| Compound | Symmetry | Case | Functional | Remark | Result | lab value |
|---|---|---|---|---|---|---|
| tantala | Cmmm | - | GGA-PBEsol | - | reciprocal of the direction-averaged inverse hole effective mass 2.179 m0 | - |
| B1 indium nitride | - | - | r²SCAN | - | B_0 189 GPa | bulk modulus 170 GPa (rocksalt) |
| Pt₂SSeTe₂ | Pm | biaxial ε_∥ = +2%, (001) plane | LDA | - | average DOS within approximately ±0.2 eV of the Fermi level 0.330 states/eV per atom | - |
| GeSi | Ama2 | under +3% shear between [001] and [010] | Tersoff (force field) | - | lowest optical phonon frequency at Γ (imaginary shown as negative) 121.8 cm⁻¹ | - |
| Ge₃Pt₄Si₃ | Pm | - | GGA-PBEsol | - | volume 16.6 Å³/atom | - |
| CdMgO₄Zn₂ | Amm2 | uniaxial strain ∥ [010]: +1.6% | GGA-PBEsol | - | average electron effective mass 0.17 m0 | - |
| body-centered cubic nickel | - | - | GGA-PBE | - | mass per unit volume 8.882 g cm⁻³; average nearest-neighbor distance 2.425 Å; unit-cell edge length a 2.800 Å; average Ni-site bond length (8 nearest neighbors) 2.425 Å | Ni (bcc, Im-3m): a = 2.82 Å (film, for GaAs(001), epitaxial on GaAs(001), grown at 170 K); Ni (cubic, Fm-3m): density 8.9 g/cm³ (293 K) |
| Hg2STe | P3m1 | -2% biaxial strain in the (0001) plane | PET-MAD-S 1.6 (machine-learned potential) | - | E(ε) − E(0) 5.641 meV atom⁻¹; average in-plane stress (σ_xx + σ_yy)/2 (tensile > 0) -1.491 GPa | - |
| NbO₄V | I4̄m2 | biaxial ε_∥ = +1%, (001) plane | GGA-PBEsol | - | perpendicular strain ε_⊥ along the (001) normal -2.013 % | - |
| Ba₂O₆SnTi | Fm3̄m | - | PBE0 | - | calculated band gap 5.25 eV | - |
| L12 Pt₃Zn | Pm3̄m | - | GGA-PBE | - | B_0 215 GPa | - |
| La2ZnTi3O10 | I-4m2 | at 8 GPa | PET-OMat-S (machine-learned potential) | - | volume 11.9 Å³/atom | - |
| AsMn₃Ni₃P₂ | P6̄ | - | LDA | not the ground state | average DOS within approximately ±0.2 eV of the Fermi level 0.758 states/eV per atom; spin polarisation in the vicinity of the Fermi level -28.56 %; largest on-site spin moment 2.828 Bohr magnetons | - |
| Sn2SiGeO8 | Pmmm | - | r²SCAN | - | average electron effective mass 0.26 m0 | - |
| CN₂Ta₆ | P312 | - | GGA-PBEsol | - | formation energy from the elements -0.95 eV per atom | - |
| NiPdPtRu | Pmmm | - | vdW-DF-cx | - | formation energy from the elements 0.14 eV per atom | - |
| AuHO | Aem2 | - | HSE | - | calculated minimum direct band gap 1.467 eV | - |
| F₄MgMn | Cmmm | - | LDA (VWN) | - | calculated band gap 2.05 eV | - |
| C₆Er₂HfMn₂₀ | Fm3̄m | - | GGA-PBE | - | formation energy from the elements 0.04 eV per atom | - |
| InB5N6 | P-6m2 | - | r2SCAN+D3(BJ) | - | mass per unit volume 3.117 g cm⁻³; average nearest-neighbor distance 1.624 Å; unit-cell edge length a 2.813 Å; c-axis lattice parameter 19.66 Å; average In-site bond length (3 nearest neighbors) 1.624 Å | - |
| CdPbTe₂ | P3m1 | - | GGA-PBE | - | calculated band gap 0.84 eV | - |
| Ba2ScTaO6 | P4/mmm | +0.5% uniaxial strain along [100] | GGA-PBEsol | - | lowest optical phonon frequency at Γ (imaginary shown as negative) -86.24 cm⁻¹ | - |
| Cu₄MgS₅ | R3m | - | MACE-MPA-0 (machine-learned potential) | - | single-crystal elastic constant C44 12.30 GPa | - |
| As₂MoP₂W | Cm | uniaxial strain ∥ [001]: +2% | PET-MAD-S 1.6 (machine-learned potential) | - | volume 16.2 Å³/atom | - |